With transition-state theory on HSE06-D3(BJ)//r²SCAN+rVV10, we obtain for the reaction O-H* + Ru(tmm)(CO)3 → O-Ru(CO)3(tmm·H)* (Ru(tmm)(CO)3 = tricarbonyl(trimethylenemethane)ruthenium) on hydroxylated monoclinic ZrO2(-111), with 4.5 bridging OH per nm² (1.33 nm² cell, gas at 10 Pa) (remark: r2SCAN+rVV10 missed its lab check on sticking probabilities; a lower path may exist; the product can fall back, so it assumes a further step that takes 1 s; with estimated vibrations) a log10 of the site-normalised net rate (s⁻¹) at 150 °C, parallel reactions not considered of -6.5, a log10 of the site-normalised net rate (s⁻¹) at 250 °C, parallel reactions not considered of -7.9, a log10 of the site-normalised net rate (s⁻¹) at 350 °C, parallel reactions not considered of -8.7 and a log10 of the site-normalised net rate (s⁻¹) at 450 °C, parallel reactions not considered of -9.4. With transition-state theory on r²SCAN+rVV10, we obtain for the reaction Si-H* + HfCl4 → Si-Cl* + HfHCl3 at a full inhibitor layer of butylphosphonic acid (bound by BuPO3H2 + H* → PC4H10O3* + H2; 5.1 per nm²) on H-capped silicon (100)-(2×1) surface, one H on each atom of the dimers (1.18 nm² cell, gas at 10 Pa) (remark: not checked against measurements; no saddle was found; the products lie above the transition state; with estimated vibrations) a log10 of the site-normalised net rate (s⁻¹) at 150 °C, parallel reactions not considered of -25.8, a log10 of the site-normalised net rate (s⁻¹) at 250 °C, parallel reactions not considered of -20.0 and a log10 of the site-normalised net rate (s⁻¹) at 350 °C, parallel reactions not considered of -16.0. Calculations on the reaction Mo(cht)(CO)3 → C10H7MoO3* + H* (by C-H scission; Mo(cht)(CO)3 = tricarbonyl(cycloheptatriene)molybdenum) at a full inhibitor layer of aniline (bound by aniline → C6H6N* + ½ H2; 2.0 per nm²), less one molecule per cell, on clean W(110) (1.48 nm² cell, gas at 10 Pa) with transition-state theory on r²SCAN+rVV10 (remark: not checked against measurements; with estimated vibrations) yield a log10 of the site-normalised net rate (s⁻¹) at 150 °C, parallel reactions not considered of 4.2, a log10 of the site-normalised net rate (s⁻¹) at 250 °C, parallel reactions not considered of 4.1 and a log10 of the site-normalised net rate (s⁻¹) at 350 °C, parallel reactions not considered of 4.1. Calculations on the reaction O-H* + Ru(C6H6)(chd) → O-Ru(C6H6)(chd·H)* (Ru(C6H6)(chd) = (benzene)(1,3-cyclohexadiene)ruthenium) at a full inhibitor layer of acetic acid (bound by AcOH + OH* → C2H3O2* + H2O; 0.7 per nm²) on methylated amorphous SiO2 (a model of SiOCH), with 2.8 Si-CH3 and 1.4 OH per nm² (1.45 nm² cell, gas at 10 Pa) with transition-state theory on HSE06-D3(BJ)//r²SCAN+rVV10 (remark: not checked against measurements; a spectator ligand has slipped on or left its metal; from a constrained structure, not a true saddle; one patch of a glass that a learned potential made; the product can fall back, so it assumes a further step that takes 1 s; the slab may have a lower form; with estimated vibrations) yield a log10 of the site-normalised net rate (s⁻¹) at 150 °C, parallel reactions not considered of -26.1, a log10 of the site-normalised net rate (s⁻¹) at 250 °C, parallel reactions not considered of -24.1 and a log10 of the site-normalised net rate (s⁻¹) at 350 °C, parallel reactions not considered of -22.7. Calculations on the reaction Ru(acac)3 → Ru(acac)2* + acac* (Ru(acac)3 = tris(acetylacetonato)ruthenium) on a-Ta2O5 (4.7 OH/nm²) (1.27 nm² cell, gas at 10 Pa) with transition-state theory on r²SCAN+rVV10 (remark: this method missed its lab check on sticking probabilities; a lower path may exist; crowded by its periodic images; one patch of a glass that a learned potential made; other bonds change too; the product can fall back, so it assumes a further step that takes 1 s; the saddle may be that of another motion; the slab has a lower form; with estimated vibrations) yield a log10 of the site-normalised net rate (s⁻¹) at 150 °C, parallel reactions not considered of -22.6, a log10 of the site-normalised net rate (s⁻¹) at 250 °C, parallel reactions not considered of -18.5, a log10 of the site-normalised net rate (s⁻¹) at 350 °C, parallel reactions not considered of -18.0 and a log10 of the site-normalised net rate (s⁻¹) at 450 °C, parallel reactions not considered of -17.9. Calculations on the reaction [C6H6N]* + Hf(NMe2)4 → NMe2* + [C6H6N]Hf(NMe2)3 (Hf(NMe2)4 = tetrakis(dimethylamido)hafnium) at a full inhibitor layer of aniline (bound by aniline → C6H6N* + ½ H2; 4.5 per nm²) on bare TiN(100) surface (1.78 nm² cell, gas at 10 Pa) with transition-state theory on rev-vdW-DF2//r²SCAN+rVV10 (remark: not checked against measurements; from a constrained structure, not a true saddle; its electronic state is in doubt; the final products' energy is unknown; with estimated vibrations) yield a log10 of the site-normalised net rate (s⁻¹) at 150 °C, parallel reactions not considered of -54.3, a log10 of the site-normalised net rate (s⁻¹) at 250 °C, parallel reactions not considered of -45.4 and a log10 of the site-normalised net rate (s⁻¹) at 350 °C, parallel reactions not considered of -39.3. Calculations on the reaction O-H* + Ru(tmm)(CO)3 → O-Ru(CO)3(tmm·H)* (Ru(tmm)(CO)3 = tricarbonyl(trimethylenemethane)ruthenium) at a full inhibitor layer of 3-hexyne (bound by hexyne + H* → C6H11*; 2.7 per nm²), less one molecule per cell, on amorphous MoO3 with 4.1 × 10¹⁴ OH/cm² (model of Mo native oxide) (1.46 nm² cell, gas at 10 Pa) with transition-state theory on HSE06-D3(BJ)//r²SCAN+rVV10 (remark: not checked against measurements; a surface atom is drawn up, over an unknown barrier; an unconfirmed saddle; one patch of a glass that a learned potential made; the product can fall back, so it assumes a further step that takes 1 s; with estimated vibrations) yield a log10 of the site-normalised net rate (s⁻¹) at 150 °C, parallel reactions not considered of -12.2, a log10 of the site-normalised net rate (s⁻¹) at 250 °C, parallel reactions not considered of -10.6 and a log10 of the site-normalised net rate (s⁻¹) at 350 °C, parallel reactions not considered of -10.9. Calculations on the reaction NH2* + EtOH → OEt* + NH3 (EtOH = ethanol) on amorphous Si3N4 with 4.3 NH2 and 4.3 NH per nm² (1.16 nm² cell, gas at 10 Pa) with transition-state theory on r²SCAN+rVV10 (remark: this method missed its lab check on sticking probabilities; its edge-sharing tetrahedra may be unusually reactive; one patch of a glass that a learned potential made; the slab has a lower form; with estimated vibrations) yield a log10 of the site-normalised net rate (s⁻¹) at 150 °C, parallel reactions not considered of -10.3, a log10 of the site-normalised net rate (s⁻¹) at 250 °C, parallel reactions not considered of -8.6, a log10 of the site-normalised net rate (s⁻¹) at 350 °C, parallel reactions not considered of -7.5 and a log10 of the site-normalised net rate (s⁻¹) at 450 °C, parallel reactions not considered of -6.6.